Computed values

YIr2GaB in Cmcm by DFT (r2SCAN) → minimum iridium–boron bond distance d_min 1.90 Å, minimum iridium–gallium bond distance d_min 2.54 Å, minimum yttrium–boron bond distance d_min 2.76 Å
LaCu2GaSi in I4mm by DFT (r2SCAN) → elastic modulus c11 193 GPa, elastic modulus c12 48.0 GPa, elastic modulus c13 72.3 GPa, elastic modulus c33 152 GPa, elastic modulus c44 65.9 GPa, elastic modulus c66 53.5 GPa
Zr2Co6C in Fm-3m by DFT (r2SCAN) → electric field gradient V_zz at Zr 0.00 ×10²¹ V/m², electric field gradient V_zz at Co 1.02 ×10²¹ V/m², Co quadrupolar asymmetry parameter η_Q 0.00, Co quadrupolar coupling constant C_Q (absolute value) 10.3 MHz, Co NQR frequency ν_NQR (highest line) 2.21 MHz, electric field gradient V_zz at C 0.00 ×10²¹ V/m²
KTl2LuF6 in I4/m by DFT (r2SCAN) → minimum lutetium–fluorine bond distance d_min 2.13 Å, minimum potassium–fluorine bond distance d_min 2.55 Å, minimum thallium–fluorine bond distance d_min 2.82 Å
Mn2AuS4 in Fd-3m by DFT (r2SCAN) → mean Bader effective charge Q_B of Mn 1.34 e, mean Bader effective charge Q_B of Au 0.28 e, mean Bader effective charge Q_B of S -0.74 e
Cs2EuI2Cl2 in I4/mmm by r2SCAN+rVV10 → local magnetic moment on Eu 6.84 μ_B
Hf3GeP2 in Immm by DFT (r2SCAN) → interband ε_2 at 3 eV 14, interband ε_2 at 5 eV 11
Sr2Pd6As3 in P-62m by DFT (r2SCAN) → volume per atom 19 Å^3/atom